Calculated properties

| crystal | space group | case | theory | remark | result |
|---|---|---|---|---|---|
| In2GaSe2S | P3m1 | Br substituting for Se (site 2 of 4), 1 in 16 | DSH | - | computed electronic gap between occupied and empty levels 0.000 eV |
| Ag2SnSeTe2 | Cm | - | DFT-PBEsol | - | computed electronic gap between occupied and empty levels 0.057 eV |
| TlSe-type InGaTe2 | I4/mcm | Ti substituting for Ga, 1 in 8 | DFT-PBEsol | - | computed electronic gap between occupied and empty levels 0.000 eV |
| Pb2Sn2SSe3 | P4mm | Bi substituting for Se (site 2 of 3), 1 in 12 | DFT-r2SCAN | - | computed electronic gap between occupied and empty levels 0.000 eV |
| Mg₄O₇Zn₃ | #139 | silver replacing zinc (Ag_Zn) (site 2 of 2), doped with 16.7% silver | DFT-HSE06 | - | computed electronic gap between occupied and empty levels 0.000 eV |
| MoTe₆W₂ | #156 | neutral tellurium vacancy (V_Te) (site 6 of 6), 36 atoms per supercell | rVV10 | doubtful: the k-mesh, or the interpolation on it, may be too coarse | computed electronic gap between occupied and empty levels 0.000 eV |
| ordered GaAs₀.₇₅Sb₀.₂₅ | #20 | selenium replacing arsenic (Se_As) (site 1 of 2), site fraction 1/12 | DFT (LDA) | - | computed electronic gap between occupied and empty levels 0.000 eV |
| BiO₃Sr | #146 | neutral interstitial lithium (Liᵢ), 30 atoms per supercell | DD-r²SCANH | - | computed electronic gap between occupied and empty levels 1.850 eV; total spin magnetic moment of the cell 1 μB; largest atomic spin magnetic moment 0.161 μB |
| C40 chromium disilicide | - | cadmium replacing silicon (Cd_Si), doped with 4.17% cadmium | mBJ | doubtful: the moment doesn't fit the electron count, so bands are partly filled on this k-mesh | computed electronic gap between occupied and empty levels 0.000 eV |
| ordered Sn₀.₀₆₂₅Ge₀.₁₂₅Si₀.₈₁₂₅ | #111 | neutral silicon vacancy (V_Si) (site 2 of 4), 32 atoms per supercell | DFT (LDA) | - | computed electronic gap between occupied and empty levels 0.000 eV |
| Ca3SiO | Imma | Ir substituting for Ca (10-fold site), 1 in 18 | DFT-HSE06 | - | computed electronic gap between occupied and empty levels 0.000 eV |
| Mo₂SSe₂Te | #156 | bismuth replacing tellurium (Bi_Te), site fraction 1/4 | DD-RSH-CAM | doubtful: the step to a band edge, which was taken from another method's bands, may not hold here | computed electronic gap between occupied and empty levels 0.000 eV |
| CaPbSr | #62 | gallium replacing lead (Ga_Pb), site fraction 1/8 | PBE0-1/3 | doubtful: the moment doesn't fit the electron count, so bands are partly filled on this k-mesh | computed electronic gap between occupied and empty levels 0.000 eV; total spin magnetic moment of the cell 0.750 μB; largest atomic spin magnetic moment 0.239 μB |
| Ge₃Si₂Sn | #25 | neutral germanium-on-tin antisite (Ge_Sn) (site 1 of 2), 24 atoms per supercell | DFT-PBEsol | - | computed electronic gap between occupied and empty levels 0.000 eV |
| Ge₇Sn₅ | #156 | neutral germanium vacancy (V_Ge) (site 2 of 7), 36 atoms per supercell | r²SCAN0 | doubtful: the step to a band edge, which was taken from another method's bands, may not hold here | computed electronic gap between occupied and empty levels 0.000 eV |
| As₃Ga₅NP | #8 | neutral interstitial hydrogen (Hᵢ), 30 atoms per supercell | DFT-PBEsol | - | computed electronic gap between occupied and empty levels 0.000 eV |